{"formula": "KBaSb", "sg": "F-43m", "case": "(110) surface, 14.4 Å film", "xc": "GGA-PBEsol", "E_vac − E_VBM [eV]": 3.05}
{"formula": "Bi2OSF2", "sg": "Pmc21", "case": "(110) surface, 6.9 Å film", "xc": "DFT-LDA", "E_vac − E_VBM [eV]": 6.76}
{"formula": "(010) Bi₃PS₃ surface", "sg": "P2₁/m", "case": "10.2 Å thick film", "xc": "N12-SX", "E_vac − E_VBM [eV]": 4.81}
{"formula": "(100) AuKTe₂ surface", "sg": "P4/mbm", "case": "12.1 Å thick film", "xc": "SCAN+rVV10", "E_vac − E_VBM [eV]": 5.31}
{"formula": "(010) MgBaO₂ surface", "sg": "Pnma", "case": "5.2 Å thick film", "xc": "HISS", "E_vac − E_VBM [eV]": 5.05}
{"formula": "Sr2SnS3", "sg": "C2/c", "case": "(001) surface, 7.9 Å film", "xc": "SG4", "E_vac − E_VBM [eV]": 3.56}
{"formula": "Pb₃S₂I₂", "case": "(110) thin film, approximately 12 Å thick, indexed in the unit cell of the ordered structure", "xc": "r²SCAN", "E_vac − E_VBM [eV]": 5.52}
{"formula": "(010) SnSi₂Ge₃ surface", "sg": "Cmc2₁", "case": "H-terminated 10.5 Å slab", "xc": "WC", "E_vac − E_VBM [eV]": 3.84}
{"formula": "SnMgAt₄", "case": "neutral vacancy on the astatine sublattice (next to 1 Mg and 2 Sn) in a sheet, periodic cell with 36 atoms", "xc": "HISS", "E_vac − E_VBM [eV]": 5.06}
{"formula": "(110) IrCs₃H₆ surface", "sg": "Fm-3m", "case": "9.5 Å thick film", "xc": "r²SCAN", "E_vac − E_VBM [eV]": 3.30}
{"formula": "(100) Sr₂Sb surface", "sg": "I4/mmm", "case": "4.9 Å thick film", "xc": "r²SCAN", "E_vac − E_VBM [eV]": 2.31}
{"formula": "InGa3PAs3", "sg": "P1", "case": "(010) surface, 4.0 Å film", "xc": "GGA-PBEsol", "E_vac − E_VBM [eV]": 5.28}
{"formula": "HgTl4S2", "sg": "P-1", "case": "(100) surface, 15.5 Å film", "xc": "r²SCAN", "E_vac − E_VBM [eV]": 4.55}
{"formula": "NaLiZnSe2", "sg": "C2/m", "case": "(110) surface, 11.4 Å film", "xc": "HISS", "E_vac − E_VBM [eV]": 6.02}
{"formula": "CrSCl", "sg": "P3m1", "case": "2D sheet, 1 monolayer", "xc": "HISS", "remark": "doubtful", "E_vac − E_VBM [eV]": 8.51}
{"formula": "GeBi₂Se₄", "sg": "R3m", "case": "2D sheet, 1 monolayer", "xc": "r2SCAN+rVV10", "remark": "doubtful", "E_vac − E_VBM [eV]": 4.99}
{"formula": "(010) Ba₂Se₃ surface", "sg": "Cmc2₁", "case": "13.2 Å thick film", "xc": "r²SCAN", "E_vac − E_VBM [eV]": 4.44}
{"formula": "(010) GaIn₂Sb₃ surface", "sg": "Imm2", "case": "13.5 Å thick film", "xc": "r²SCAN", "E_vac − E_VBM [eV]": 4.63}
{"formula": "IrPTe", "sg": "P21/c", "case": "(001) surface, 12.1 Å film", "xc": "TPSS", "E_vac − E_VBM [eV]": 4.72}
{"formula": "(110) zircon-type DyAsO₄ surface", "case": "5.0 Å thick film", "xc": "GGA-PBEsol", "remark": "doubtful: the cell isn't fully relaxed", "E_vac − E_VBM [eV]": 6.10}
{"formula": "MgCdHg2Te4", "sg": "R3m", "case": "(11-20) surface, 9.2 Å film", "xc": "r²SCAN", "E_vac − E_VBM [eV]": 5.43}
{"formula": "ZnMoN2", "sg": "P63/mmc", "case": "(11-20) surface, 4.3 Å film", "xc": "SG4", "E_vac − E_VBM [eV]": 4.12}
{"formula": "(100) AgKSe surface", "sg": "P4/nmm", "case": "17.8 Å thick film", "xc": "PBEsol+D3(BJ)", "E_vac − E_VBM [eV]": 3.44}
{"formula": "(11-20) ZnCuLuAs₂ surface", "sg": "P3m1", "case": "8.1 Å thick film", "xc": "GGA-PBEsol", "E_vac − E_VBM [eV]": 4.14}